First-principles data

A15 V3As (Pm-3n), W substituting for V, 1 in 24 by r2SCAN+SOC (remark: doubtful: it includes the strain energy of another functional's geometry) => substitution energy E_sub 0.94 eV